| Crystal | Symmetry | System | Theory | Remark | Result |
|---|---|---|---|---|---|
| Al8CuMo2Ru | Pmm2, orthorhombic | ε_biax = +2% in the (001) plane | r2SCAN | - | distance from ruthenium to the furthest atom in its first coordination sphere 2.837 angstrom; strain along the (001) plane normal -0.846 % |
| RuWO5 | Amm2 | - | r2SCAN | - | distance from ruthenium to the furthest atom in its first coordination sphere 2.117 angstrom |
| Co2Ru2TaTi | Imm2, orthorhombic | ε_biax = -1.5% in the (010) plane | r2SCAN | - | distance from ruthenium to the furthest atom in its first coordination sphere 2.907 angstrom; strain along the (010) plane normal 1.478 % |
| Ba2LaO6Ru | P-1, triclinic | +1% strain applied along the [100] axis | PBEsol | - | distance from ruthenium to the furthest atom in its first coordination sphere 1.955 angstrom; ⟨ε⊥⟩ -0.454 % |
| Nb2O8RuV | Immm, orthorhombic | ε_biax = -2% in the (001) plane | PBEsol | doubtful | distance from ruthenium to the furthest atom in its first coordination sphere 1.996 angstrom; strain along the (001) plane normal 0.914 % |
| Ru2Si | Pnma, orthorhombic | ε_biax = +2% in the (100) plane | r2SCAN | - | distance from ruthenium to the furthest atom in its first coordination sphere 2.926 angstrom; strain along the (100) plane normal -1.791 % |
| AgRu | Cmmm, orthorhombic | 3 GPa | PBEsol | - | distance from ruthenium to the furthest atom in its first coordination sphere 2.755 angstrom; ΔV/V0 -1.486 % |
| marcasite-type ruthenium diantimonide | - | ε_biax = -2% in the (001) plane | r2SCAN | - | distance from ruthenium to the furthest atom in its first coordination sphere 2.636 angstrom; strain along the (001) plane normal 1.232 % |
| Co4Ni2Ru | Cm, monoclinic | ε_biax = +0.8% in the (010) plane | PBEsol | - | distance from ruthenium to the furthest atom in its first coordination sphere 2.563 angstrom; strain along the (010) plane normal -0.516 % |
| Ru2Br3I3 | Amm2 | - | PBE+D3(BJ) | - | distance from ruthenium to the furthest atom in its first coordination sphere 2.997 angstrom |
| NbO4Ru | Cmmm, orthorhombic | +2.4% strain applied along the [010] axis | PBEsol | - | distance from ruthenium to the furthest atom in its first coordination sphere 2.050 angstrom; ⟨ε⊥⟩ -0.370 % |
| AlRu5Ta2Ti2 | Amm2, orthorhombic | -1% strain applied along the [001] axis | r2SCAN | - | distance from ruthenium to the furthest atom in its first coordination sphere 3.112 angstrom; ⟨ε⊥⟩ 0.310 % |
| ruthenium tetraboride (RuB4) | Pnnm, orthorhombic | 2 GPa | PBE | - | distance from ruthenium to the furthest atom in its first coordination sphere 2.351 angstrom; ΔV/V0 -0.774 % |
| ordered RuGe0.5Si0.5 | Pmn2_1, orthorhombic | ε_biax = +0.5% in the (001) plane | PBEsol | - | distance from ruthenium to the furthest atom in its first coordination sphere 2.526 angstrom; strain along the (001) plane normal -0.419 % |
| RuIrO4 | Cmmm | -1.5% biaxial strain in the (100) plane | r2SCAN | - | distance from ruthenium to the furthest atom in its first coordination sphere 1.959 angstrom; strain along the (100) plane normal 0.868 % |
| Ru5Ta3W2 | P2/m, monoclinic | ε_biax = -1% in the (001) plane | PBE | - | distance from ruthenium to the furthest atom in its first coordination sphere 3.182 angstrom; strain along the (001) plane normal 1.104 % |
| RbRu2Ge2 | Fddd | -2% biaxial strain in the (100) plane | PBE | - | distance from ruthenium to the furthest atom in its first coordination sphere 2.433 angstrom; strain along the (100) plane normal 2.857 % |
| Ni3Ru | Pmmn, orthorhombic | - | PBEsol | - | distance from ruthenium to the furthest atom in its first coordination sphere 2.517 angstrom |
| Nb3Ru6Co2Ni | Pmm2 | at 8 GPa | PBE | - | distance from ruthenium to the furthest atom in its first coordination sphere 2.740 angstrom; ΔV/V0 -2.907 % |
| ORuS | Pmn2_1, orthorhombic | ε_biax = -0.8% in the (001) plane | PBEsol | - | distance from ruthenium to the furthest atom in its first coordination sphere 2.270 angstrom; strain along the (001) plane normal 0.729 % |
| Co3IrRu2Ta2 | C2/m, monoclinic | ε_biax = -0.75% in the (001) plane | PBEsol | - | distance from ruthenium to the furthest atom in its first coordination sphere 2.664 angstrom; strain along the (001) plane normal 0.423 % |
| Na4PtRuSb4 | C2/m, monoclinic | +1.5% strain applied along the [010] axis | r2SCAN | - | distance from ruthenium to the furthest atom in its first coordination sphere 3.044 angstrom |
| RhRu2 | C2/c, monoclinic | -1.2% strain applied along the [001] axis | r2SCAN | - | distance from ruthenium to the furthest atom in its first coordination sphere 2.716 angstrom; ⟨ε⊥⟩ 0.370 % |
| GeRu5Si2 | P2/m, monoclinic | ε_biax = -3% in the (100) plane | PBE | - | distance from ruthenium to the furthest atom in its first coordination sphere 3.234 angstrom; strain along the (100) plane normal 4.877 % |
| ruthenium diselenide (RuSe2) | Pnnm, orthorhombic | -0.8% strain applied along the [010] axis | PBEsol | - | distance from ruthenium to the furthest atom in its first coordination sphere 2.455 angstrom; ⟨ε⊥⟩ 0.168 % |
| Mo2Ru5Co | Amm2 | -1% biaxial strain in the (010) plane | PBE | - | distance from ruthenium to the furthest atom in its first coordination sphere 2.828 angstrom; strain along the (010) plane normal 0.785 % |
| RuCoPtAg | Pmmm | at 4.5 GPa | PBEsol | - | distance from ruthenium to the furthest atom in its first coordination sphere 2.717 angstrom; ΔV/V0 -2.242 % |
| NiRuSiSn | Pmn2_1, orthorhombic | - | PBE | - | distance from ruthenium to the furthest atom in its first coordination sphere 2.403 angstrom |
| Ru3Pt | Pmm2 | - | PBEsol | - | distance from ruthenium to the furthest atom in its first coordination sphere 2.754 angstrom |
| IrNbO8Ru2 | Cmm2, orthorhombic | -1% strain applied along the [001] axis | LDA | - | distance from ruthenium to the furthest atom in its first coordination sphere 2.029 angstrom; ⟨ε⊥⟩ 0.411 % |
| RuNiCu | Fmm2 | at 10 GPa | PBE | - | distance from ruthenium to the furthest atom in its first coordination sphere 3.057 angstrom; ΔV/V0 -4.442 % |
| O9Ru2Sr3Ti | Cmmm, orthorhombic | +0.75% strain applied along the [100] axis | PBE | - | distance from ruthenium to the furthest atom in its first coordination sphere 1.993 angstrom; ⟨ε⊥⟩ -0.227 % |